Within HSE06, a La_Bi^× center in a sheet of BiLaI6 (supercell of 32 atoms) is found to have an ionization energy of 7.4 eV.

PbMg(11-20) in R-3m (5.3 Å slab) was studied in PBE, where its mean distance to the nearest neighbour equals 3.106 Å, its distance between the film's outermost nuclei equals 3.321 Å and its shortest distance between two atoms equals 3.080 Å.

Within PBEsol, a Si_C center in ZrTiCN in R3m (substitution level 1/7) is found to have a density of states within about 0.4 eV of the Fermi level of 0.317 states/eV per atom.

Within PBE, a neutral H interstitial in Cu in Fm-3m (27-atom cell, from the pure elements) is found to have a defect formation energy of 0.5 eV.

Within PBEsol, an Ag_Ru center in IrRu in R-3m (substitution level 1/16) is found to have a substitution energy of 1.4 eV.

BiIn(110) in F-43m (9.7 Å slab) was studied in RPBE, where its ionization energy equals 4.0 eV.

Within PBE, substitutional vanadium on the Ti site (site 2 of 2) in Ti2ZrHfN4 in I-4m2 (substitution level 1/8) is found to have a density of states within about 0.4 eV of the Fermi level of 0.424 states/eV per atom and a spin polarisation near the Fermi level of 3.71 %.

Within optB88-vdW, SnGe(110) in F-43m (H-passivated thin film, t = 4.4 Å) is found to have an ionization energy of 5.1 eV.

The (11-20) surface of CaTiO2Te in P3m1 (3.7 Å film) was studied in PBEsol (remark: doubtful: it includes the strain energy of another functional's geometry), where its surface energy equals 0.4 J/m2.

A V_O^× center in NiO in R-3m (supercell of 28 atoms, under oxygen-rich conditions) was studied in PBEsol, where its defect formation energy equals 2.4 eV.

Within PBE, VTiO3 in R3c is found to have an energy of formation of -2.6 eV/atom.

An In_Sn center (site 2 of 2) in Sn3GeO8 in Cmmm (substitution level 1/6) was studied in PBEsol, where its substitution energy equals 2.2 eV.

Within PBE, rock-salt RbBr(001) (13.6 Å slab) is found to have an ionization energy of 5.8 eV.

rock-salt PbTe(001) in Fm-3m (12.9 Å slab) was studied in HSEsol (remark: doubtful: the k-points may have missed a band edge, or a crossing of bands), where its electron affinity equals 3.4 eV. In the lab, PbTe (Fm-3m) shows an electron affinity of 4.7 eV.

Within PBEsol, AuAg in P6_3/mmc is found to have a volume of 17 Å³/atom.

Cd substituting for In in Au3In in Pmmn (25% Cd) was studied in revTPSS, where its density of states within about 0.4 eV of the Fermi level equals 0.309 states/eV per atom.

A Sb_Se center in VWS2Se2 in P-6m2 (substitution level 1/8) was studied in PBE (remark: doubtful: it includes the strain energy of another functional's geometry), where its substitution energy equals 1.7 eV.

Within PBE+D4, a two-dimensional structure of BiSbS2I2 in Pmn2_1 (layer count 2) is found to have a calculated band gap of 1.5 eV.

Within vdW-DF, Co2LaGe in R-3m is found to have a mean Fermi velocity of 2.906 10⁵ m/s.

Within r2SCAN, InAlCO in P3m1 (remark: doubtful: it includes the strain energy of another functional's geometry) is found to have an energy of mixing from In2CO and Al2CO in the P3m1 structure of 257.8 meV/atom.

The (010) surface of GeSiO4 in Cmmm (9.2 Å film) was studied in PBEsol, where its calculated band gap equals 2.1 eV.

NiCo2Fe in P4/mmm was studied in LDA, where its density of states within about 0.4 eV of the Fermi level equals 0.999 states/eV per atom, its spin polarisation near the Fermi level equals -41.68 % and its largest spin moment on one atom equals 2.555 μB.

AlCuSc2 in Fm-3m was studied in PBEsol, where its density of states within about 0.4 eV of the Fermi level equals 0.799 states/eV per atom.

A C_i^× center in HgTi2C2 in P4mm (40-atom host supercell, chemical potentials taken from the elemental phases) was studied in PBEsol (remark: doubtful: it includes the strain energy of another functional's geometry), where its defect formation energy equals 1.9 eV.

Within AM05, a (10-10)-oriented slab of RhK2F6 (around 10 angstroms thick, outermost potassium swapped out for cesium) is found to have a net moment of 0.1 μB/atom.

Within LDA, a two-dimensional structure of MoWS4 in Pmmn (layer count 1) is found to have an electron affinity of 4.2 eV.

Within PBE, SnMgCTe(11-20) in R3m (7.8 Å slab) is found to have a mean distance to the nearest neighbour of 2.294 Å, a distance between the film's outermost nuclei of 7.278 Å and a shortest distance between two atoms of 2.089 Å.

Within PBEsol, a (111) film of CoSi2 (about 9 Å thick, with V for the outermost Si) is found to have a mean distance to the nearest neighbour of 2.293 Å, a height between the outermost atoms of 7.650 Å and a distance from a replaced site to the nearest atom of the rest of the film of 2.300 Å.

Within r2SCAN, a Si_Ga center in GaIn3As4 in R3m (substitution level 1/4) (remark: doubtful) is found to have a substitution energy of 1.4 eV.

Within MACE-MPA-0 (machine-learned potential), Cd4YSbS3O in Pmmm is found to have a volume of 24 Å³/atom.

Within PBE, a V_Al^× center (site 2 of 4) in ZrHfAl4C5 in R3m (supercell of 33 atoms) is found to have a mean outward shift of the defect site's first shell of neighbours of 0.038 Å and a largest shift of a host atom of 0.138 Å.

In4Au(110) in Ccce (5.6 Å slab) was studied in PBEsol, where its work function equals 4.2 eV.